DFT results

the gas-phase dissociation SnMe(NMe2)3 → SnMe(NMe2)2 + NMe2 by PBE0-D3(BJ)//ωB97X-D3(BJ) (remark: not checked against measurements) -> ΔE_diss(0 K) 2.34 eV